Simulation summary

Task: estimate the r2SCAN+D3(BJ) result for BaSrLuBiO6 (F-43m) (remark: doubtful: the cell and its end members may not have kept one structure).
Answer: enthalpy of mixing ΔH_mix from the Fm-3m end members Ba2LuBiO6 and Sr2LuBiO6 2.765 meV per atom